{"formula": "Al5Co2Ni2Pt", "sg": "P4mm, No. 99", "case": "Vac_Al[0] center (next to 8 Co), cell size N_atoms = 40", "xc": "HSE06 hybrid DFT", "density of states within about 0.4 eV of the Fermi energy [states/eV per atom]": 0.228}
{"formula": "BaGa4Pd2Pt", "sg": "R-3m, No. 166", "case": "In_Ga center (13-fold site), 1 in every 16 substituted", "xc": "GAM", "remark": "doubtful: it includes the strain energy of another functional's geometry", "energy of substitution [eV]": 0.59}
{"formula": "AlCuTe4Zn2", "sg": "I-42m, No. 121", "case": "Sn_Al center, 1 in every 5 substituted", "xc": "r2SCAN meta-GGA", "total spin magnetic moment of the cell [μ_B]": 1, "largest local magnetic moment (spin contribution) [μ_B]": 0.128}
{"formula": "FInSe", "sg": "C2/m, No. 12", "case": "two-dimensional crystal, 2L", "xc": "r2SCAN+rVV10", "E_vac − E_VBM [eV]": 6.41}
{"formula": "SbSeZr", "sg": "Immm, No. 71", "case": "(100) surface, 3.8-Å-thick slab", "xc": "r2SCAN meta-GGA", "surface formation energy [J m⁻²]": 0.85}
{"formula": "Al4AuBa2Pt", "sg": "Amm2, No. 38", "xc": "r2SCAN meta-GGA", "unit-cell parameter a [Å]": 7.402, "cell length b [Å]": 4.294, "unit-cell parameter c [Å]": 12.56, "crystallographic density Dx [g/cc]": 6.444, "mean nearest-neighbor separation [Å]": 2.760, "closest atom–atom distance [Å]": 2.540}
{"formula": "Cs2F5MoO", "sg": "I4mm, No. 107", "case": "(100) surface, 9.7-Å-thick slab", "xc": "r2SCAN+D3(BJ)", "net spin moment [μB per atom]": 0.11}
{"formula": "Cs2F12Ge2LiNa", "sg": "C2, No. 5", "xc": "HSE06 hybrid DFT", "median optical transition energy [eV]": 16.56}
{"formula": "Ag2Al2Ba", "sg": "P4/nmm, No. 129", "case": "O_i[0] center, cell size N_atoms = 30", "xc": "OFR2", "density of states within about 0.4 eV of the Fermi energy [states/eV per atom]": 0.500}
{"formula": "As2Hf3Sb2Zr", "sg": "P3m1, No. 156", "case": "Sb_As[0] center (next to 6 Hf), 32-atom supercell, elemental reference states", "xc": "PET-OMat-S (machine-learned potential)", "ΔEf [eV]": 1.56}
{"formula": "rock-salt PbSe", "sg": "Fm-3m", "case": "Pd substituting for Pb, 1 in 16", "xc": "r2SCAN meta-GGA", "energy of substitution [eV]": 2.25}
{"formula": "Ti2FeIr2CuAl2", "sg": "P-4m2", "xc": "HSE12", "density of states within about 0.4 eV of the Fermi energy [states/eV per atom]": 0.248}
{"formula": "BaLaAl2Ge2", "sg": "P-3m1", "case": "Ni substituting for Al, 1 in 8", "xc": "vdW-DF-cx", "remark": "doubtful: it includes the strain energy of another functional's geometry", "energy of substitution [eV]": -0.05}
{"formula": "C6TiZr5", "sg": "P-1, No. 2", "case": "Cl_C center (next to 6 Zr), 1 in every 18 substituted", "xc": "r2SCAN+SOC", "density of states within about 0.4 eV of the Fermi energy [states/eV per atom]": 0.174}
{"formula": "Ga2Ge4Ir4Sr", "sg": "I-42m, No. 121", "case": "(001) surface, 13.4-Å-thick slab", "xc": "OFR2", "remark": "doubtful: it includes the strain energy of another functional's geometry", "surface formation energy [J m⁻²]": 1.75}
{"formula": "LiLa2MoO6", "sg": "P21/c", "case": "S substituting for O (site 2 of 3), 1 in 24", "xc": "DFT (PBEsol)", "total spin magnetic moment of the cell [μ_B]": 4, "largest local magnetic moment (spin contribution) [μ_B]": 0.619}
{"formula": "α-dimagnesium tricarbide", "xc": "r2SCAN-L", "calculated maximum bandgap in the neighbourhood of the Fermi energy [eV]": 1.830, "calculated energy of the lowest unoccupied state relative to the highest occupied state [eV]": 1.830}
{"formula": "Ag5Zn2Ga4", "sg": "P-1", "case": "neutral Ag vacancy (site 2 of 3), 33-atom cell", "xc": "r2SCAN meta-GGA", "density of states within about 0.4 eV of the Fermi energy [states/eV per atom]": 0.264}
{"formula": "Ga2SSi", "sg": "I-42d, No. 122", "case": "(110) surface, 11.7-Å-thick slab", "xc": "r2SCAN meta-GGA", "conduction band minimum below the vacuum level [eV]": 4.10}
{"formula": "I4Na2Pb", "sg": "Cmmm, No. 65", "case": "Ag_Pb center, 1 in every 4 substituted", "xc": "DFT (PBEsol)", "calculated maximum bandgap in the neighbourhood of the Fermi energy [eV]": 2.495, "calculated energy of the lowest unoccupied state relative to the highest occupied state [eV]": 0.000}
{"formula": "O7PbSrTa2", "sg": "C2, No. 5", "xc": "HSE06 hybrid DFT", "crystallographic density Dx [g/cc]": 6.426, "mean nearest-neighbor separation [Å]": 1.969, "unit-cell parameter a [Å]": 6.700, "cell length b [Å]": 10.37, "unit-cell parameter c [Å]": 5.848, "β (conventional cell) [deg]": 102.1}
{"formula": "Mn5Ni", "sg": "P-62m", "case": "(10-10) surface, 11.1 Å film", "xc": "MACE-MPA-0 (machine-learned potential)", "surface formation energy [J m⁻²]": 2.39}
{"formula": "AlIn2N3", "sg": "R3, No. 146", "case": "Vac_Al[0] center (site 1 of 2), cell size N_atoms = 24", "xc": "WC", "total spin magnetic moment of the cell [μ_B]": 3, "largest local magnetic moment (spin contribution) [μ_B]": 0.504}
{"formula": "MgLa2P2", "case": "(100) film, about 12 Å thick (on the ordered crystal's own axes)", "xc": "r2SCAN meta-GGA", "density of states within about 0.2 eV of the Fermi energy [states/eV per atom]": 0.400}
{"formula": "ScRhCoIn", "sg": "F-43m", "case": "Ag substituting for In, 1 in 8", "xc": "HSE06 hybrid DFT", "density of states within about 0.4 eV of the Fermi energy [states/eV per atom]": 0.209}
{"formula": "CoMgO3", "sg": "R-3, No. 148", "case": "F_O center, 1 in every 24 substituted", "xc": "DFT (PBEsol)", "total spin magnetic moment of the cell [μ_B]": 7, "largest local magnetic moment (spin contribution) [μ_B]": 0.683}
{"formula": "Ge2HfZr", "sg": "R-3m, No. 166", "case": "Zr_Hf[0] center, cell size N_atoms = 28", "xc": "vdW-DF3-opt1", "density of states within about 0.4 eV of the Fermi energy [states/eV per atom]": 0.272}
{"formula": "Al2Cu4MnZn", "sg": "P4/mmm, No. 123", "case": "Cd_Al center (next to 8 Cu and 4 Mn), 1 in every 8 substituted", "xc": "PBEsol+DMFT", "largest local d moment surviving at long times in the paramagnet [μ_B]": 3.177, "max. d-shell μ_inst [μ_B]": 3.379}
{"formula": "wolframite-type magnesium molybdate", "sg": "P2/c, No. 13", "case": "Ge_O center (next to 1 Mg and 2 Mo), 1 in every 16 substituted", "xc": "DFT (PBEsol)", "remark": "doubtful: two programs disagree under PBEsol", "calculated energy of the lowest unoccupied state relative to the highest occupied state [eV]": 0.170}
{"formula": "Rb2Na4AsP", "sg": "Pmm2", "xc": "HSE06 hybrid DFT", "calculated electronic band gap [eV]": 0.66}
{"formula": "Al6CoNi3Ru2", "sg": "P3m1, No. 156", "case": "Al_Ru[0] center (next to 8 Al, 3 Ni and 3 Ru), cell size N_atoms = 48", "xc": "DFT (PBEsol)", "density of states within about 0.4 eV of the Fermi energy [states/eV per atom]": 0.445}
{"formula": "Ag5Au6Ge", "sg": "Immm, No. 71", "xc": "r2SCAN+SOC", "remark": "doubtful: it includes the strain energy of another functional's geometry", "formation energy from the elements [eV/atom]": -0.01}